Calculated properties

an extra W atom in hydrogenated amorphous silicon nitride (SiN:H) with 20% H (charge 0, mean over cells' lowest sites) was studied in HSE06 on r2SCAN geometries (remark: not checked against measurements; the glass is a bond-switching model), where its solution energy (against a free W atom) equals -5.23 eV.
The Ca_Ni defect in Ni3Si (Pm-3m) (rich limits from the elemental reference phases or the onset of spontaneous vacancy formation, neglecting secondary compound phases) was studied in optB86b-vdW on r2SCAN geometries (remark: not checked against measurements), where its solution energy (Ni-rich, Ca from bulk Ca) equals 2.66 eV and its solution energy (Si-rich, Ca from bulk Ca) equals 2.06 eV.
One triplet O2 molecule in amorphous Na2Si2O5 (at one cell's lowest site, centred 2.54 Å from the nearest atom of the undisturbed glass, closest contact O to Na 2.42 Å) was studied in PBE0-D3(BJ) on r2SCAN+rVV10 geometries (remark: not checked against measurements; a learned potential made the glass; the search can miss sites where the gas takes an electron or reacts), where its solution energy (from the free gas, negative if bound) equals 0.11 eV.
Within optB86b-vdW on r2SCAN geometries, the Fe_i defect in TaN (P-6m2) (remark: not checked against measurements) is found to have a solution energy (against bulk Fe) of 6.74 eV.
an extra Ge atom in organosilicate glass (SiCOH), CH2 bridge fraction 25% (total charge +1, EF halfway between the band edges, sample mean over cells with the metal at each cell's lowest-energy site) was studied in DD-PBE0 on r2SCAN geometries (remark: not checked against measurements; the glass is a bond-switching model), where its solution energy (against a free Ge atom) equals -0.60 eV.
The Rh_i defect in Ti3SiC2 (P63/mmc) was studied in PBEsol on r2SCAN geometries (remark: not checked against measurements), where its solution energy (against bulk Rh) equals 0.23 eV.
Within DFT (r2SCAN), Pd on Si's site in ZrSi2 (Cmcm) (the lowest of the inequivalent sites, rich limits set by the pure elements or spontaneous vacancies, ignoring other compounds) (remark: not checked against measurements) is found to have a solution energy (Zr-rich, Pd from bulk Pd) of -1.44 eV and a solution energy (Si-rich, Pd from bulk Pd) of -0.65 eV.
interstitial Ca in amorphous La2O3 (total charge +2, EF halfway between the band edges, sample mean over cells with the metal at each cell's lowest-energy site) was studied in DFT (r2SCAN) (remark: not checked against measurements; a learned potential made the glass; the glass settled further in some cells), where its solution energy (against bulk Ca) equals -3.52 eV and its solution energy (against a free Ca atom) equals -5.63 eV.